The etch step (*Si)Si(OH)3 + H2O(g) + NH3(g) → *SiH + NH3(g) + Si(OH)4(g) (H2O breaking the last Si-Si back bond, with NH3 as the proton's relay; once the site has reacted with 2 H2O) on Si(110), with one H on each top Si atom (1.25 nm² cell) was studied in HSE06-D3(BJ)//r²SCAN+rVV10 with a CCSD(T) cluster correction (remark: r2SCAN+rVV10 missed its lab check on barriers; a higher saddle may lie on the way; may include the relief of strain in an etched pit; the saddle covers only a later part of the step; the saddle covers only part of the step), where its reverse barrier (from the adsorbed products) equals 2.42 eV.